Calculated properties

Compound, System, Method, Remark, Result
"free-standing Hf0.5Zr0.5O2 slab (parent phase: monoclinic P21/c, orientation: (111), cation layers: 5)", "Hf and Zr in alternate planes, with 1 HF taken up on each face per 49 Å² cell", r2SCAN+rVV10, not checked against measurements, bond length averaged over surface fluorine atoms attached to 1 cation 1.98 Å; average Bader charge of surface F bonded to 1 cation -0.74 e; ⟨M–O⟩ bond length of 2-coordinated surface O atoms 2.01 Å; average q_Bader of surface O bound to 2 cations -1.27 e; ⟨M–O⟩ bond length of 3-coordinated surface O atoms 2.14 Å; average q_Bader of surface O bound to 3 cations -1.32 e
"freestanding HfO2 membrane with (101) faces and 3 cation layers, derived from the tetragonal P42/nmc polymorph", "indexed on a 3.6 × 3.6 × 5.2 Å cell, with 4 × (O replaced by 2 F) on each face per 45 Å² cell", r2SCAN+rVV10, not checked against measurements; it may have no barrier to the lower form; only metastable, bond length averaged over surface fluorine atoms attached to 1 cation 1.88 Å; average Bader charge of surface F bonded to 1 cation -0.64 e; ⟨M–F⟩ bond length of 3-coordinated surface F atoms 2.18 Å; average q_Bader of surface F bound to 3 cations -0.76 e; ⟨M–O⟩ bond length of 4-coordinated surface O atoms 2.22 Å; average q_Bader of surface O bound to 4 cations -1.34 e
"free-standing ZrO2 slab (parent phase: polar orthorhombic Pca21, orientation: (111), cation layers: 5)", "polar axis c, with 4 × (O replaced by 2 F) on each face per 46 Å² cell", r2SCAN+rVV10, not checked against measurements, mean bond length of F bound to 1 cation (at the polarization's negative face) 1.88 Å; mean Bader charge of F bound to 1 cation (at the polarization's negative face) -0.65 e; mean bond length of fluorine with 2 cation neighbours on the negatively polarised face 2.15 Å; Bader charge averaged over F atoms bound to 2 cations on the face with negative polarization charge -0.74 e; mean bond length of fluorine with 3 cation neighbours on the negatively polarised face 2.25 Å; Bader charge averaged over F atoms bound to 3 cations on the face with negative polarization charge -0.79 e
free-standing (100) film of 6 cation layers cut from body-centred tetragonal (P42/mnm) GaN, "indexed on a 5.5 × 5.5 × 3.2 Å cell, 2×1 cell, with 2 HF taken up on each face per 35 Å² cell", r2SCAN+rVV10, not checked against measurements, bond length averaged over surface fluorine atoms attached to 1 cation 1.78 Å; average Bader charge of surface F bonded to 1 cation -0.74 e; ⟨M–N⟩ bond length of 4-coordinated surface N atoms 1.94 Å; average q_Bader of surface N bound to 4 cations -1.62 e; mean d(M–NH) for surface NH bonded to 3 cations 1.96 Å; average Bader charge per surface NH group with 3 cation neighbors -1.04 e
isolated slab of 6 cation layers cut parallel to the (100) plane of β-Ga2O3 (space group C2/m), "indexed on a 12.2 × 3.0 × 5.8 Å cell, 2×1 cell, with 2 HF taken up on each face per 35 Å² cell", r2SCAN+rVV10, not checked against measurements, bond length averaged over surface fluorine atoms attached to 1 cation 1.85 Å; average Bader charge of surface F bonded to 1 cation -0.76 e; ⟨M–F⟩ bond length of 3-coordinated surface F atoms 2.17 Å; average q_Bader of surface F bound to 3 cations -0.79 e; ⟨M–O⟩ bond length of 3-coordinated surface O atoms 1.90 Å; average q_Bader of surface O bound to 3 cations -1.29 e
free-standing brookite TiO2(001) slab with 6 cation layers, "indexed on a 9.2 × 5.4 × 5.1 Å cell, with 2 HF taken up on each face per 50 Å² cell", r2SCAN+rVV10, not checked against measurements, bond length averaged over surface fluorine atoms attached to 1 cation 1.84 Å; average Bader charge of surface F bonded to 1 cation -0.68 e; ⟨M–O⟩ bond length of 2-coordinated surface O atoms 1.81 Å; average q_Bader of surface O bound to 2 cations -1.06 e; ⟨M–O⟩ bond length of 3-coordinated surface O atoms 1.98 Å; average q_Bader of surface O bound to 3 cations -1.16 e
free-standing (11-20)-cut membrane of corundum-structured Al2O3 (R-3c) comprising 6 cationic layers, "indexed on a 4.8 × 4.8 × 13.0 Å cell, with 4 HF taken up on each face per 36 Å² cell", r2SCAN+rVV10, not checked against measurements, bond length averaged over surface fluorine atoms attached to 1 cation 1.70 Å; average Bader charge of surface F bonded to 1 cation -0.86 e; ⟨M–F⟩ bond length of 2-coordinated surface F atoms 1.82 Å; average q_Bader of surface F bound to 2 cations -0.87 e; ⟨M–O⟩ bond length of 4-coordinated surface O atoms 1.90 Å; average q_Bader of surface O bound to 4 cations -1.67 e
"free-standing wz-ZnO(11-20) (bulk space group P6_3mc, thickness of 10 cation layers)", with 1 HF taken up on each face per 29 Å² cell, r2SCAN+rVV10, not checked against measurements, bond length averaged over surface fluorine atoms attached to 1 cation 1.89 Å; average Bader charge of surface F bonded to 1 cation -0.77 e; ⟨M–O⟩ bond length of 3-coordinated surface O atoms 1.88 Å; average q_Bader of surface O bound to 3 cations -1.22 e; mean d(M–OH) for surface OH bonded to 3 cations 2.02 Å; average Bader charge per surface OH group with 3 cation neighbors -0.61 e
freestanding (110)-oriented rutile GeO2 (P42/mnm) film 4 cation layers thick, "2×1 cell, with 2 × (O replaced by 2 F) on each face per 36 Å² cell", r2SCAN+rVV10, not checked against measurements, bond length averaged over surface fluorine atoms attached to 1 cation 1.72 Å; average Bader charge of surface F bonded to 1 cation -0.69 e; ⟨M–F⟩ bond length of 2-coordinated surface F atoms 1.92 Å; average q_Bader of surface F bound to 2 cations -0.70 e; ⟨M–O⟩ bond length of 3-coordinated surface O atoms 1.89 Å; average q_Bader of surface O bound to 3 cations -1.28 e
free-standing α-PbO2-type (Pbcn) SnO2(100) slab with 6 cation layers, "indexed on a 4.7 × 5.7 × 5.2 Å cell, with 2 HF taken up on each face per 30 Å² cell", r2SCAN+rVV10, not checked against measurements, bond length averaged over surface fluorine atoms attached to 1 cation 1.94 Å; average Bader charge of surface F bonded to 1 cation -0.74 e; ⟨M–O⟩ bond length of 3-coordinated surface O atoms 2.06 Å; average q_Bader of surface O bound to 3 cations -1.30 e; mean d(M–OH) for surface OH bonded to 2 cations 2.09 Å; average Bader charge per surface OH group with 2 cation neighbors -0.60 e